crystal	space group	case	theory	remark	highest Γ-point phonon frequency [cm-1]
NiAs-type IrSn	-	under biaxial strain of +0.5% in the (112̄0) plane	DFT-PBEsol	without LO-TO splitting	175
Mg₃N₂	R3̄c, no. 167	at 16 GPa	DFT (r2SCAN)	without LO-TO splitting	677